## monoclinic HfO2 (P21/c), Sc on Hf's site next to W on Hf's site, in its lowest form at each charge
HSE06 results
remark: not checked against measurements
ΔE^f (q = +1, E_F = E_v, hydrostatic, ΔV/V_0 = -1.5%): -120 meV
ΔE^f (q = +1, E_F = E_v, hydrostatic, ΔV/V_0 = +1.5%): 94 meV
change in defect formation energy at -2% biaxial strain in the (001) plane for charge state +1, with the Fermi level at the VBM: -340 meV
change in defect formation energy at +2% biaxial strain in the (001) plane for charge state +1, with the Fermi level at the VBM: 190 meV
formation energy relative to the unstrained crystal at -1% strain under [100] uniaxial stress, charge +1, Fermi energy at the valence band edge: -66 meV
formation energy relative to the unstrained crystal at +1% strain under [100] uniaxial stress, charge +1, Fermi energy at the valence band edge: 63 meV

## 4H-SiC (P63mc), complex of a fluorine substitutional on carbon and silicon on the carbon site, charge-state-specific ground-state geometry
HSE06 results
remark: not checked against measurements
ΔE^f (q = +3, E_F = E_v, hydrostatic, ΔV/V_0 = -1.5%): 451 meV
ΔE^f (q = +3, E_F = E_v, hydrostatic, ΔV/V_0 = +1.5%): -444 meV
change in defect formation energy at -2% biaxial strain in the (001) plane for charge state +3, with the Fermi level at the VBM: 1232 meV
change in defect formation energy at +2% biaxial strain in the (001) plane for charge state +3, with the Fermi level at the VBM: -747 meV
formation enthalpy change of the defect in charge state +3 with uniaxial loading along [100] to -1% strain, preferred orientation, Fermi energy at the valence-band edge: 331 meV
formation enthalpy change of the defect in charge state +3 with uniaxial loading along [100] to +1% strain, preferred orientation, Fermi energy at the valence-band edge: -150 meV

## α-Al2O3, tellurium substitutional on oxygen, charge-state-specific ground-state geometry
HSE06 results
remark: not checked against measurements
formation energy change ΔE_form of the defect in charge state 0 for a -1.5% hydrostatic change in cell volume: 684 meV
formation energy change ΔE_form of the defect in charge state 0 for a +1.5% hydrostatic change in cell volume: -674 meV
ΔE_form (-2% biaxial strain, (001) plane, q = 0): 1453 meV
ΔE_form (+2% biaxial strain, (001) plane, q = 0): -1440 meV
ΔE_form (-1% strain, uniaxial stress ∥ [100], q = 0, most stable orientation): 241 meV
ΔE_form (+1% strain, uniaxial stress ∥ [100], q = 0, most stable orientation): -277 meV